First-principles data

Compound & Case & Method & Remark & Franck–Condon level for -1 → 0 above the valence band top of 4H-SiC [eV] & E_rel (q: -1 → 0, after the vertical transition) [eV] & ΔQ = (Σ mi ΔR_i²)^½ between charge states 0 and -1 [amu^½ Å] \\
\hline
interstitial C near the interface of SiO2 with the polar 4H-SiC faces, (0001) and (000-1) & amorphous SiO2 on 4H-SiC(000-1) (C face), interface no. 2, 2.2 Å from the interface into the SiO2, coordinated by 2 O + 1 Si at q = +2 and by 1 O + 2 Si at q = -2 & hybrid DFT (HSE06) & one site in one model; includes a wider rearrangement of the stack; this method missed its lab check; includes rebonding & 1.19 & 1.85 & 8.7 \\